Simulation summary

DFT-LDA gives RP-phase Ca5Ti4O13 (mechanically clamped, single domain, 0 K, stress-free Cmc2_1 with a ≤ b along the ideal RP cell) (remark: the same calculation in r2SCAN+rVV10 missed its lab check; functionals disagree over twofold along one direction; the cell is polar, so this may be a frozen ferroelectric's response) a static permittivity along a of 130, a static permittivity along b of 130 and a static permittivity along c of 38.1.

DFT (PBEsol) gives rocksalt MgO with 4 Mg replaced by Ba in a supercell of 16 formula units (monodomain at 0 K and constant strain, one unstressed quasi-random configuration, SG P1, pseudocubic lattice parameters a ≤ b ≤ c) (remark: the same calculation in r2SCAN+rVV10 missed its lab check; the rock-salt cell is probably only metastable; the rock-salt cell is partly reconstructed; r2SCAN+rVV10 misses the rise in permittivity seen in real (Be,Mg)O films) a static permittivity along a of 15.3.